DFT results

NiTaB (Cmcm)
functional: DFT-r2SCAN
G: 165 GPa
modulus of elasticity in tension: 412 GPa

GeSe₃ (P2₁/m)
functional: r2SCAN+rVV10
G: 10 GPa
modulus of elasticity in tension: 27 GPa
observed: Ge0.25Se0.75 (alloy, amorphous): Young's modulus 17.17 GPa; GeSe3 (amorphous): shear modulus 8.61 GPa (derived from Young's modulus and Poisson's ratio)

GaLa₂Ge₂ (Immm)
functional: r2SCAN+rVV10
G: 38 GPa
modulus of elasticity in tension: 96 GPa

VIn₁₆Sc₁₅S₄₈ (P1)
functional: DFT (LDA)
G: 18 GPa
modulus of elasticity in tension: 46 GPa

GaPtTh (P6̄2m)
functional: DFT-r2SCAN
G: 49 GPa
modulus of elasticity in tension: 131 GPa

K₂CO₃ (potassium carbonate) (P2₁/c)
functional: r2SCAN+rVV10
G: 16 GPa
modulus of elasticity in tension: 41 GPa

Cd₅TeS₄ (R3m)
functional: r2SCAN+rVV10
G: 15 GPa
modulus of elasticity in tension: 42 GPa

TiAlLiO₄ (Imma)
functional: DFT-r2SCAN
G: 93 GPa
modulus of elasticity in tension: 231 GPa

Zr3TiO (Pm-3m)
functional: DFT-r2SCAN
G: 75 GPa
modulus of elasticity in tension: 190 GPa

Ga₄GeC₄ (P6₃mc)
functional: DFT-r2SCAN
G: 116 GPa
modulus of elasticity in tension: 278 GPa

Y₁₅CrO₃₂ (Cm)
functional: DFT-r2SCAN
G: 59 GPa
modulus of elasticity in tension: 157 GPa

Be (beryllium) (P6₃/mmc)
functional: DFT-r2SCAN
G: 168 GPa
modulus of elasticity in tension: 348 GPa
observed: shear modulus 140 GPa (polycrystal, extruded structural-grade beryllium), Young's modulus 300 GPa (bulk)

Ag₆GeO₈S (I4₁/amd)
functional: DFT-r2SCAN
G: 21 GPa
modulus of elasticity in tension: 59 GPa

KGe₃As₃ (Pbam)
functional: r2SCAN+rVV10
G: 19 GPa
modulus of elasticity in tension: 47 GPa

GaSc₄Te (P4/nmm)
functional: r2SCAN+rVV10
G: 44 GPa
modulus of elasticity in tension: 110 GPa

CuNi₁₂Ge₃ (P4/mmm)
functional: DFT-r2SCAN
G: 91 GPa
modulus of elasticity in tension: 238 GPa

Au₂BaSiSe₄ (C222₁)
functional: r2SCAN+rVV10
G: 13 GPa
modulus of elasticity in tension: 35 GPa

SnCo (P6₃/mmc)
functional: DFT-r2SCAN
G: 58 GPa
modulus of elasticity in tension: 148 GPa

Sn₂AgSe₃ (Immm)
functional: r2SCAN+rVV10
G: 24 GPa
modulus of elasticity in tension: 65 GPa

Mn₂BaSi₂ (I4/mmm)
functional: DFT-r2SCAN
G: 54 GPa
modulus of elasticity in tension: 126 GPa

Be₂MgTe₃ (Cmc2₁)
functional: DFT-r2SCAN
G: 27 GPa
modulus of elasticity in tension: 69 GPa

SnZnCu₂Te₂Se₂ (Fmm2)
functional: r2SCAN+rVV10
G: 25 GPa
modulus of elasticity in tension: 65 GPa

CuGe₇As₈Te₂₀ (P1)
functional: r2SCAN+rVV10
G: 13 GPa
modulus of elasticity in tension: 35 GPa

Al₂Tc₃Si₄ (C2)
functional: DFT-r2SCAN
G: 127 GPa
modulus of elasticity in tension: 317 GPa